At the r2SCAN meta-GGA level, 1/3[-1-123](11-22) slip in CdSe (space group P63mc) (d = 1.39 Å between the atomic planes on either side of the cut) (remark: not checked against measurements) shows a unstable stacking fault energy (relaxed only along the normal) of 862 mJ/m², a fraction of the slip at the energy's maximum (relaxed only along the normal) of 0.75 and a greatest restoring stress (relaxed only along the normal) of 7.17 GPa.